Calculated properties

Ho₂Zr₂O₇ (211) (Fd3̄m, #227); r2SCAN; E_surf 1.64 J/m²
PrPd5Zn2 (I4/mmm), (116) surface; PBEsol; E_surf 1.43 J/m²
PrPd2Ag7 (P4/mmm), (001) surface; r2SCAN; E_surf 0.90 J/m²
ferroelectric LiTaO3 (R3c), (01-15) surface; r2SCAN; E_surf 1.37 J/m²